3-atom Ta cluster on clean Si(100), p(2×2) asymmetric-dimer reconstruction by r2SCAN+rVV10 (remark: this method missed its lab check; reactions weren't searched for, so a lower one may exist) => energy difference E(surface bonds broken) − E(lowest intact form) -0.42 eV
5-atom Mo cluster on the hydroxylated α-Al$_2$O$_3$(0001) surface (bridging OH density 15.3 nm⁻²) by r2SCAN+rVV10 (remark: this method missed its lab check; reactions weren't searched for, so a lower one may exist) => energy difference E(surface bonds broken) − E(lowest intact form) -1.44 eV
a 5-atom Cu cluster on α-cristobalite SiO2(101) with 4.9 Si-H per nm² by r2SCAN+rVV10 (remark: this method missed its lab check; reactions weren't searched for, so a lower one may exist) => energy difference E(surface bonds broken) − E(lowest intact form) -0.45 eV
clean m-HfO$_2$($\bar{1}$11) surface with an adsorbed W_2 cluster by r2SCAN+rVV10 (remark: this method missed its lab check; reactions weren't searched for, so a lower one may exist) => energy difference E(surface bonds broken) − E(lowest intact form) -0.37 eV